Crystal; Case; Theory; Remark; Ru 3d5/2 core-level binding energy (CLBE, Fermi-level reference, aligned to one measured peak) [eV]; E_B(Ru 3d5/2) − E_B(substrate Ru 3d5/2) [eV]
adsorbate-free Ru(0001); "surface Ru atom (bonded to 9 Ru, and to O and C of the adsorbate; level with the adsorbate-free surface's top heavy atom; one of 2 alike) beside intact adsorbed Co(CO)3(NO), coverage 0.99 per nm²"; RPBE ΔSCF on r²SCAN+rVV10 geometries; "its lab check passed, but had no case like this; partly dissociated, with a bond stretched by over 18%"; 279.80; -0.19